Computed values

C6H12CoN8O8 (P-1, #2) by r²SCAN+rVV10 -> average Bader charge of Co 1.46 e, average Bader charge of C 0.94 e, average Bader charge of O -0.89 e, average Bader charge of N -0.70 e, average Bader charge of H 0.47 e
BaPt5Sn3 (Cmcm, #63) by DFT (r2SCAN) -> average Bader charge of Ba 1.38 e, average Bader charge of Pt -0.78 e, average Bader charge of Sn 0.84 e
ordered SrSn1.5Ge0.5 (Imm2, #44) by DFT (r2SCAN) -> average Bader charge of Sr 1.40 e, average Bader charge of Sn -0.65 e, average Bader charge of Ge -0.84 e
ordered Rb0.5K0.5ReO4 (C2/m, #12) by DFT (r2SCAN) -> average Bader charge of Rb 0.93 e, average Bader charge of K 0.90 e, average Bader charge of Re 2.90 e, average Bader charge of O -0.95 e
C14H12Cl2N2O (P-1, #2) by r²SCAN+rVV10 -> average Bader charge of C 0.24 e, average Bader charge of H 0.07 e, average Bader charge of O -1.22 e, average Bader charge of N -1.29 e, average Bader charge of Cl -0.25 e
Sc6Ru5Pd (Immm) by DFT (r2SCAN) -> average Bader charge of Sc 1.50 e, average Bader charge of Ru -1.52 e, average Bader charge of Pd -1.38 e
Y5RhIr4 (P4/mmm, #123) by DFT (r2SCAN) -> average Bader charge of Y 1.68 e, average Bader charge of Rh -1.49 e, average Bader charge of Ir -1.73 e
FePaAsO5 (C2/c, #15) by r²SCAN+U -> average Bader charge of Fe 1.43 e, average Bader charge of Pa 3.01 e, average Bader charge of As 1.77 e, average Bader charge of O -1.24 e